Within r²SCAN, Ge2As2S2Te3 (No. 8) is found to have a mean distance from the As site to its 6 nearest neighbours of 2.932 Å.